Calculated properties

PET-OMAD-S+D3(BJ) (machine-learned potential) run on LiMgZrAu (F-43m) finished: Voigt–Reuss–Hill shear modulus = 51.53 GPa, isotropic Young's modulus in the Voigt–Reuss–Hill (VRH) scheme = 132.1 GPa, c11 = 140.4 GPa, c12 = 80.77 GPa, c44 = 74.34 GPa, Poisson's ratio from the Hill-averaged bulk and shear moduli = 0.281
DFT (PBEsol) run on CdInPSe (R3m) (remark: without LO-TO splitting) finished: highest phonon wavenumber at q = 0 (without LO–TO splitting) = 301 1/cm